{"compound": "zinc-blende SiC", "system": "Ni incorporated on the C sublattice (Ni_C), 1E20 defects/cm3 of charge +2, Ni shifted off its lattice site (interstitial-like, adjacent vacancy), no phonon scattering by carriers, single-mode RTA, 300 K", "method": "PBEsol (partly with r²SCAN force constants) + T-matrix and Boltzmann transport", "remark": "the same calculation in r2SCAN missed its lab check on dopants that give free carriers; the defect's scattering is probably a little low; may not be converged in the phonon mesh; from a small supercell, whose images affect the defect strongly", "frequency below which phonons carry 50% of the heat [THz]": 1.8, "phonon mean-free-path threshold below which 50% of heat conduction occurs [nm]": 2700}